formula	space group	case	theory	result
YPdSi	Pmmn	-	r2SCAN	total magnetic moment per atom 0.00 Bohr magnetons per atom
AlTcZr2(001) slab	P4/mmm	-	r2SCAN	γ_surf 1.76 J m⁻²
B1 chromium mononitride	-	Al interstitial defect (Al_i)	r2SCAN	Eb of one added Al atom -6.81 eV; intercalation voltage for one added Al atom -2.27 V; volume occupied by a single inserted Al atom 19.6 Å^3; change in total magnetic moment of the cell on adding one Al atom 0.07 μB
RhAgS2	P21/m	-	r2SCAN	ε_elec from r2SCAN 12.06
ZnPtHf(130) slab	Cmcm	-	PBEsol	WF 4.28 eV
Pa2LaO6	Immm	-	HSE06	average volume per atom 13.8 Å³ per atom
Rh4GaSi3	R3	-	r2SCAN	average volume per atom 13.2 Å³ per atom
Au5In	R32	-	the RPA on formation and cohesion (on r²SCAN's orbitals)	RPA cohesive energy 3.26 eV atom⁻¹